When LaRhCu (space group Pnma) is calculated with revTPSS, the net magnetization is 0.00 Bohr magnetons per atom.
We ran r2SCAN meta-GGA on Nd4Rh7Bi6 (space group Im-3m) (remark: 4f moments left out) and found that its net magnetization is 0.00 Bohr magnetons per atom.
When Ta2BeB (space group P2_1/m) is calculated with r2SCAN meta-GGA, the net magnetization is 0.00 Bohr magnetons per atom.
When ZrSe2S (space group P21/m) is calculated with optB86b-vdW, the net magnetization is 0.00 Bohr magnetons per atom.